Sc₅YN₆ (C2/m); PBEsol; DOS within ~0.4 eV of EF: 0.042 states/eV per atom
Ru₂TiAl₃ (Pmmm), on the lattice of Ru2CoAl3; r²SCAN; DOS within ~0.4 eV of EF: 0.506 states/eV per atom
ZrCo₂H₄ (I4₁/a); PBEsol; DOS within ~0.4 eV of EF: 0.584 states/eV per atom; spin polarization ratio near the Fermi energy: -34.07 %; largest on-site spin moment: 1.076 Bohr magnetons
ZrAs₂ (Pnma), +3% biaxial strain in the (100) plane; PBE; DOS within ~0.4 eV of EF: 0.224 states/eV per atom; ΔE vs. the undeformed cell: 21.56 meV atom⁻¹; half-trace of the in-plane stress tensor (compression negative): 5.519 GPa